Computed values

| compound | symmetry | system | method | result |
|---|---|---|---|---|
| Cd2P3I | C2/c | (010) surface, 9.3 Å film | r2SCAN meta-GGA | ionization energy 4.59 eV |
| VCr4Ir5 | P4/mmm | - | r2SCAN meta-GGA | density of states within about 0.4 eV of the Fermi level 0.952 states/eV per atom |